Ruddlesden-Popper Sr3Fe2O6 (#139), (001) surface
functional: r2SCAN+U
E_surf: 0.8 J/m^2

LiAg3Cu4Al8Te16 (#82), (101) surface
functional: r2SCAN
remark: may be polar
E_surf: 0.5 J/m^2

OsMo17N36 (#8), (010) surface
functional: r2SCAN
E_surf: 2.8 J/m^2

Hf5Zr3N2 (Ibam), (010) surface
functional: r2SCAN
E_surf: 2.0 J/m^2

N2S3O (#9), (110) surface
functional: r2SCAN+rVV10
E_surf: 0.2 J/m^2

Ge2SeS (#26), (001) surface
functional: r2SCAN+rVV10
E_surf: 0.3 J/m^2

YPd2Si2 (#139), (112) surface
functional: r2SCAN+rVV10
E_surf: 1.7 J/m^2

Zn2Sn2SbAs3 (#5), (100) surface
functional: r2SCAN+rVV10
E_surf: 0.8 J/m^2